DFT results

r2SCAN+rVV10 run on P63/mmc Hf2S(10-10) on F-43m AlP(111)A finished: smallest cross-interface atomic separation = 2.30 Å, interface dipole = -0.36 eV
r2SCAN+rVV10 run on rhombohedral Ti8C5(01-12)/B1 MgO(100) finished: smallest cross-interface atomic separation = 2.12 Å, interface dipole = 2.18 eV
r2SCAN+rVV10 run on R-3m PtCoO2(11-20) on P63/mmc BaAgP(10-10) finished: smallest cross-interface atomic separation = 2.23 Å, interface dipole = 1.23 eV
r2SCAN+rVV10 run on TaN(10-10) (P-62m)/tetragonal TeO2(110) finished: smallest cross-interface atomic separation = 1.89 Å, interface dipole = 0.72 eV
r2SCAN+rVV10 run on cubic ScAl3(110)/cubic La2O3(110) finished: smallest cross-interface atomic separation = 1.84 Å, interface dipole = 2.55 eV
r2SCAN+rVV10 run on P63/mmc NbSe2(0001) on P63/mmc LiO(0001) finished: smallest cross-interface atomic separation = 2.74 Å, interface dipole = 2.85 eV
r2SCAN+rVV10 run on Cmcm FeAl6(100) on F-43m SiC(110) finished: smallest cross-interface atomic separation = 2.01 Å, interface dipole = -0.95 eV
r2SCAN+rVV10 run on C11b TaNi2(001)/tetragonal GeO2(100) finished: smallest cross-interface atomic separation = 1.88 Å, interface dipole = -0.90 eV